Calculated properties

Compound; Space group; Method; Remark; Formation energy [eV/atom]
Ti2Zn3Ga; Pmm2, orthorhombic; vdW-DF3-opt2; doubtful: it includes the strain energy of another functional's geometry; -0.3
TiPtSi; P63mc, hexagonal; r2SCAN-L; -; -0.9
Li9BiSb2; Immm, orthorhombic; PBEsol; -; -0.6
Rb2CaMgBi2; P-4m2, tetragonal; PBEsol; -; -0.6
Zr4MgSn; I422, tetragonal; r2SCAN; -; -0.2
K3AgO2; Ibam, orthorhombic; MACE-MPA-0 (machine-learned potential); -; -1.0
SrPdCd; P-6m2; r2SCAN+SOC; -; -0.5
SrAuO2; P4/mmm, tetragonal; PBEsol; -; -1.5
Zr3CoNi2Si3; P-62m; HSE06; -; -0.8
MgY2SiO6; I4/m, tetragonal; WC; doubtful: it includes the strain energy of another functional's geometry; -3.3
Fe3PbSb2; P-6m2, hexagonal; r2SCAN+rVV10; -; 0.2
TiHfW2N4; Pmm2; optPBE-vdW; doubtful: it includes the strain energy of another functional's geometry; -1.0